At the DFT-r2SCAN level, YHf2N3 (P-3m1, #164) shows a cell volume per atom of 12.4 Å³ per atom.